DFT results

formula	space group	functional	me* in the ab plane [m₀]	electron effective mass along the c axis [m₀]
ScZrTaO6	P42nm	r²SCAN	2.3	1.2